Calculated properties

MACE-MPA-0 (machine-learned potential) run on rhombohedral Cr2Hf3C4N in R3m, #160 finished: compression modulus = 242 GPa